Calculated properties

[PBE] PtIrGeSi in Pm, -1.5% biaxial strain in the (001) plane, indexed on the ordered cell: electronic DOS in a window of about ±0.4 eV centered on the Fermi energy = 0.182 states/eV per atom
[PBEsol] MnP-type NiSi in Pnma, (100) surface, 13.0 Å film (remark: doubtful: it includes the strain energy of another functional's geometry): specific surface energy = 2.45 J/m²
[PBE] B2 PdMg(110) slab, 11.3 Å thick film: specific surface energy = 1.08 J/m²
[PBEsol+D3(BJ)] Bi2Na2Se3S in Imm2 (remark: doubtful: it includes the strain energy of another functional's geometry): enthalpy of mixing ΔH_mix from the I41/amd end members NaBiS2 and NaBiSe2 = 7.772 meV atom⁻¹
[PET-OMAD-S (machine-learned potential)] Hf3TiSi2C6 in P31m: Debye temperature ΘD from the average sound velocity = 389.5 K
[r2SCAN] Zr3NbC4 in R-3m, S substituting for C (next to 6 Zr), 1 in 16: substitutional energy = -0.82 eV
[PBE] Ir2Se3(010) slab in Pbcn, 6.3 Å thick film (remark: doubtful: it includes the strain energy of another functional's geometry): specific surface energy = 1.01 J/m²
[LDA] H2CdO2, two-dimensional structure: ionisation energy = 4.60 eV
[LDA] BiSb3Te6 in Pm, two-dimensional structure, 2-layer: conduction band minimum below the vacuum level = 4.61 eV
[LDA] Al5BN4P2 in P3m1, As substituting for P (3-fold site), 1 in 8: electronic DOS in a window of about ±0.4 eV centered on the Fermi energy = 0.107 states/eV per atom
[LDA] Ti2CaBaO6 in P4/mmm: theoretical VBM–CBM gap = 1.84 eV
[r2SCAN+D3(BJ)-ATM] SnSiO4(001) slab in P-421m, 11.9 Å thick film: conduction band minimum below the vacuum level = 4.87 eV